First-principles data

We ran DFT (PBEsol) on Si3Ge2Sn in P3m1 and found that its lowest zone-center optical phonon frequency (negative if imaginary) is 52.04 1/cm. We ran BEEF-vdW on Br2ClSi in No. 12 (at 2 GPa) and found that its lowest zone-center optical phonon frequency (negative if imaginary) is 26.47 1/cm. When SSiY2 in No. 166 is calculated with PET-OMAD-S (machine-learned potential), the lowest zone-center optical phonon frequency (negative if imaginary) is 139.2 1/cm. When L10 FePt in No. 123 (on the lattice of RuPt) is calculated with SevenNet-0 (machine-learned potential), the lowest zone-center optical phonon frequency (negative if imaginary) is 78.52 1/cm. We ran PET-OMat-S (machine-learned potential) on Al3B2InP6 in No. 156 and found that its lowest zone-center optical phonon frequency (negative if imaginary) is 50.30 1/cm. When InNb2Ru3 in No. 123 is calculated with PET-MAD-S 1.6 (machine-learned potential), the lowest zone-center optical phonon frequency (negative if imaginary) is 83.43 1/cm. When AuSr2 in No. 225 is calculated with DFT (PBEsol), the lowest zone-center optical phonon frequency (negative if imaginary) is 85.72 1/cm, the e-ph coupling constant is 0.725 and the electron MFP at 300 K is 4.362 nm. When Cu3Ru3W2 in No. 38 is calculated with DFT (PBEsol), the lowest zone-center optical phonon frequency (negative if imaginary) is 95.35 1/cm, the e-ph coupling constant is 0.435 and the electron MFP at 300 K is 4.464 nm. We ran rev-vdW-DF2 on SSeSi in No. 65 and found that its lowest zone-center optical phonon frequency (negative if imaginary) is 41.87 1/cm, its orientation-averaged phonon thermal conductivity at 300 K is 7.781 W/m·K and its direction-averaged lattice contribution to the thermal conductivity at 300 K with every element isotopically pure is 8.118 W/m·K. When Ge2W in No. 139 (+0.75% uniaxial strain along [100]) is calculated with DFT (PBEsol), the lowest zone-center optical phonon frequency (negative if imaginary) is 168.6 1/cm. We ran DFT (PBEsol) on Ag2NiSi in No. 139 and found that its lowest zone-center optical phonon frequency (negative if imaginary) is -33.24 1/cm. We ran PET-OMat-S (machine-learned potential) on GeIrTi in No. 187 (+1.5% uniaxial strain along [0001], other dimensions held) and found that its lowest zone-center optical phonon frequency (negative if imaginary) is 103.6 1/cm. We ran r2SCAN meta-GGA on Al2Co2NiPt in No. 99 and found that its lowest zone-center optical phonon frequency (negative if imaginary) is 111.6 1/cm. We ran MACE-MPA-0 (machine-learned potential) on SeTi3 in No. 63 (on the lattice of Ti3S) and found that its lowest zone-center optical phonon frequency (negative if imaginary) is 103.1 1/cm. When Ca5O6Sr in No. 12 is calculated with DFT (PBEsol), the lowest zone-center optical phonon frequency (negative if imaginary) is 150.9 1/cm, the orientationally averaged electronic relative permittivity εr,∞ is 3.864, the orientation-averaged phonon thermal conductivity at 300 K is 7.857 W/m·K, the direction-averaged lattice contribution to the thermal conductivity at 300 K with every element isotopically pure is 7.931 W/m·K and the polarization-averaged long-wavelength refractive index is 1.966. We ran DFT (PBEsol) on Pt3RhZn4 in No. 123 (+3% shear strain between [100] and [001]) and found that its lowest zone-center optical phonon frequency (negative if imaginary) is 68.67 1/cm.